kesterite SnZnCu2Se4, under biaxial strain of +0.75% in the (001) plane | PBEsol | E_strain: 0.554 meV per atom | direction-averaged in-plane stress σip (positive for tension): 0.529 GPa
alpha-quartz SiO2 in P3221, -2% biaxial strain in the (0001) plane | PBE0@PBE | calculated Eg: 8.4 eV [expt.: unstrained SiO2 (hexagonal, P3121): band gap = 8.9 eV (direct)]
Y2GaBN4 in Pm, No. 6 | PBEsol | conduction-band effective mass: 0.99 mₑ
lanthanum lutetium aluminum oxide LaLuAl2O6 in P-3m1, No. 164 | r²SCAN | formation energy per atom: -3.4 eV per atom
MoWS2Se2 in P-6m2, No. 187, under biaxial strain of -0.5% in the (0001) plane | GFN1-xTB (tight binding) | E_strain: 0.566 meV per atom | direction-averaged in-plane stress σip (positive for tension): -0.982 GPa
HfTiVN3 in P-3m1, P-3m1 order with 33% unlike pairs | PBE (remark: doubtful: it includes the strain energy of another functional's geometry) | energy relative to the P3m1 ordering: 1.399 meV per atom
AlB3N4 in P-43m | r²SCAN | calculated Eg: 4.2 eV
gallium aluminum phosphide Ga2AlP3 in I-4m2, No. 119, (001) biaxial strain, ε∥ = +1.5%, ε⊥ = 0 | PBE | E_strain: 5.161 meV per atom | direction-averaged in-plane stress σip (positive for tension): 2.585 GPa
CoCl2, sheet | LDA (VWN)+U | highest spin moment of any atom: 2.662 μ_B
lanthanum yttrium oxide LaYO3 in P3m1, No. 156, P = 5 GPa | PBEsol (remark: without LO-TO splitting) | highest phonon wavenumber at q = 0 (without LO–TO splitting): 507 cm⁻¹
gold gallium silicide AuGaSi in F-43m, No. 216 | RPBE | min. optical phonon freq. at Γ (imag. as negative): 74.00 cm⁻¹
SiGe in R-3m, No. 166, under uniaxial strain of +1% in the [0001] direction | PET-OMAD-S (machine-learned potential) | V/N: 21 Å3/atom